Hf2Pd9Sn (space group P4/mmm), Ag substituting for Pd (site 1 of 4), 1 in 18 / r²SCAN+SOC / ΔE_sub 1.05 eV